Task: estimate the r2SCAN+rVV10 result for a vacuum-separated ZrO2 (-101) slab containing 12 cation layers and constructed from the monoclinic structure (space group P21/c) (bare) (remark: not checked against measurements).
Answer: surface stress σs parallel to the 5.23 Å side of the cell (+ tensile, − compressive) -3.61 N/m, surface stress ⊥ 5.23 Å cell edge (+ tensile, − compressive) 1.78 N/m and absolute shear surface stress along the 5.23 Å lattice vector 0.01 N/m